DFT results

- tetragonal BaCaMg2Ni in P4/mmm, #123: DFT (r2SCAN) nearest neighbours (Mg–Ni) 2.62 Å, nearest neighbours (Ca–Ni) 2.63 Å, nearest neighbours (Ba–Ca) 3.70 Å
- tetragonal Cr2Pt9Ge in P4/mmm, #123: DFT (r2SCAN) nearest neighbours (Cr–Pt) 2.73 Å, nearest neighbours (Pt–Pt) 2.75 Å, nearest neighbours (Pt–Ge) 2.76 Å